| Formula | System | Theory | Highest occupied level of the slab (before the step, relative to vacuum) [eV] | Lowest unoccupied level of the slab (before the step, relative to vacuum) [eV] | Change in the cell's outward dipole (at the transition state, from the surface before the step) [e Å] |
|---|---|---|---|---|---|
| (101) surface of α-cristobalite SiO2 with 4.9 Q³ silanols per nm² | reaction O-H* + B(OMe)3 → O-B(OMe)2* + MeOH (first ligand exchange), 1.63 nm² supercell | r²SCAN+rVV10 | -8.31 | -1.59 | 0.29 |
| β-Si3N4(0001) (NH2: 6.0/nm², NH: 6.0/nm²) | reaction N-H* + SiMe(OMe)3 → N-SiMe(OMe)2* + MeOH (first ligand exchange), 1.50 nm² supercell | r²SCAN+rVV10 | -4.24 | -0.54 | -0.13 |